Simulation summary

[PBE+D3(BJ)] trigonal Pd3P2S8 [No. 164], sheet, 2-layer-thick film: mean nearest-neighbour distance = 2.117 Å, distance between the outermost atomic planes = 16.10 Å, average spacing between neighboring layers = 7.330 Å
[HSE06] rhombohedral SnGeSeTe [No. 160], (010) surface, t_film = 8.4 Å: valence band maximum below the vacuum level = 4.9 eV
[RPBE] tetragonal SrCaF4 [No. 123], Bi-for-Ca substitution (Bi_Ca), substituted fraction x = 1/4: total spin magnetic moment of the cell = 1 μB, maximum spin magnetic moment on a single atom = 0.677 μB
[PBE+D3(BJ)] hexagonal WMoSe4 [No. 187], neutral Se vacancy (V_Se) (next to 3 Mo), 24-atom supercell at -1.6% (0001) epitaxial strain: average outward movement of the atoms coordinating the defect site = -0.050 Å, max. displacement of host atoms = 0.063 Å